Within MACE-MPA-0 (machine-learned potential), Br1 Cl4 Cs2 I1 Ir1 (I4mm) is found to have a V/N of 36.2 Å³ per atom.

Within r2SCAN-L, As1 Pt1 Yb1 (P-62m) (6 GPa) is found to have a near-Fermi-level density of states (DOS, window half-width ≈ 0.2 eV) of 0.361 states/eV per atom.